Calculated properties

According to optB88-vdW//rev-vdW-DF2, the reaction Rh(MeCp)(chd)* → Rh(cyclo[CH2CHCHCHCHCH])(MeCp)* + H* on Rh(111) precovered with 10.2 H per nm² (1.57 nm² cell, chd: 1,3-cyclohexadiene) (remark: the same calculation in rev-vdW-DF2 missed its lab check on clean surfaces' barriers) has an E_a from the adsorbed reactant of 0.78 eV and a ΔE_TS relative to the clean surface (gas-phase reference for both) of 0.13 eV.